{"compound": "Ce_Sr-doped cubic SrTiO3 (Pm-3m) at 6.25% Sr-site occupancy (1.0×10^21 cm^-3)", "system": "neutral dopants arranged periodically, fixed undoped r2SCAN cell, without spin-orbit interaction", "method": "LAK on r2SCAN geometries", "remark": "not checked against measurements; forms that distort the whole host were lower", "theoretical center of gravity of the majority-spin in-gap impurity band relative to the valence-band maximum [eV]": 1.81, "theoretical in-gap impurity band minimum above the VBM (majority spin) [eV]": 1.80, "theoretical in-gap IB maximum, E_max − Ev (majority spin) [eV]": 1.81, "electron occupancy of the in-gap impurity band in the majority-spin channel [%]": 100, "percentage cerium character of the dopant-induced in-gap band in the majority spin channel [%]": 96, "contribution of the atoms neighboring Ce to the majority-spin in-gap impurity band [%]": 1}
{"compound": "Ga-doped cubic ZnS (F-43m) with 3.12% of the Zn sites substituted (8.0×10²⁰ cm⁻³)", "system": "neutral dopants arranged periodically, fixed undoped r2SCAN cell, without spin-orbit interaction", "method": "LAK on r2SCAN geometries", "remark": "not checked against measurements", "theoretical center of gravity of the majority-spin in-gap impurity band relative to the valence-band maximum [eV]": 2.70, "theoretical in-gap impurity band minimum above the VBM (majority spin) [eV]": 2.49, "theoretical in-gap IB maximum, E_max − Ev (majority spin) [eV]": 2.74, "electron occupancy of the in-gap impurity band in the majority-spin channel [%]": 100, "percentage gallium character of the dopant-induced in-gap band in the majority spin channel [%]": 40, "contribution of the atoms neighboring Ga to the majority-spin in-gap impurity band [%]": 46}
{"compound": "MgZnO2 in space group Pmc2₁ doped to 1.3×10²¹ cm⁻³ with Nb on the Zn sublattice (6.25% of sites)", "system": "ordered-alloy model without spin-orbit coupling, periodic arrangement of neutral dopant atoms, undoped bulk r2SCAN cell dimensions", "method": "HSE06 on r2SCAN geometries", "remark": "not checked against measurements", "theoretical center of gravity of the majority-spin in-gap impurity band relative to the valence-band maximum [eV]": 3.29, "theoretical in-gap impurity band minimum above the VBM (majority spin) [eV]": 3.28, "theoretical in-gap IB maximum, E_max − Ev (majority spin) [eV]": 3.31, "electron occupancy of the in-gap impurity band in the majority-spin channel [%]": 100, "percentage niobium character of the dopant-induced in-gap band in the majority spin channel [%]": 81, "contribution of the atoms neighboring Nb to the majority-spin in-gap impurity band [%]": 14}
{"compound": "GaSb (F-43m) with C on 3.12% of the Ga sites (5.5×10²⁰ cm⁻³)", "system": "periodic array of neutral dopants, at the undoped r2SCAN+rVV10 lattice, no spin-orbit coupling", "method": "LAK on r2SCAN geometries", "remark": "not checked against measurements", "theoretical center of gravity of the majority-spin in-gap impurity band relative to the valence-band maximum [eV]": 0.49, "theoretical in-gap impurity band minimum above the VBM (majority spin) [eV]": 0.00, "theoretical in-gap IB maximum, E_max − Ev (majority spin) [eV]": 0.65, "electron occupancy of the in-gap impurity band in the majority-spin channel [%]": 59, "percentage carbon character of the dopant-induced in-gap band in the majority spin channel [%]": 13, "contribution of the atoms neighboring C to the majority-spin in-gap impurity band [%]": 38}
{"compound": "Mo-site-doped 2H-MoS2 (P63/mmc) with an atomic ratio Tc/(Mo + Tc) of 4.17% (7.7×10²⁰ cm⁻³)", "system": "bulk layered, fixed cell of the undoped crystal (r2SCAN+rVV10), periodic neutral dopants, C2v site, SOC excluded", "method": "TASK on r2SCAN+rVV10 geometries", "remark": "not checked against measurements; another form is close in energy, and other methods may prefer it", "theoretical center of gravity of the majority-spin in-gap impurity band relative to the valence-band maximum [eV]": 0.74, "theoretical in-gap impurity band minimum above the VBM (majority spin) [eV]": 0.57, "theoretical in-gap IB maximum, E_max − Ev (majority spin) [eV]": 0.82, "electron occupancy of the in-gap impurity band in the majority-spin channel [%]": 99, "percentage technetium character of the dopant-induced in-gap band in the majority spin channel [%]": 31, "contribution of the atoms neighboring Tc to the majority-spin in-gap impurity band [%]": 15}
{"compound": "SnO2 (tetragonal, P42/mnm) with 4.17% V occupancy of the Sn site (1.1×10²¹ cm⁻³)", "system": "neutral dopants arranged periodically, fixed undoped r2SCAN cell, without spin-orbit interaction", "method": "LAK on r2SCAN geometries", "remark": "not checked against measurements", "theoretical center of gravity of the majority-spin in-gap impurity band relative to the valence-band maximum [eV]": 0.78, "theoretical in-gap impurity band minimum above the VBM (majority spin) [eV]": 0.78, "theoretical in-gap IB maximum, E_max − Ev (majority spin) [eV]": 0.79, "electron occupancy of the in-gap impurity band in the majority-spin channel [%]": 100, "percentage vanadium character of the dopant-induced in-gap band in the majority spin channel [%]": 82, "contribution of the atoms neighboring V to the majority-spin in-gap impurity band [%]": 7}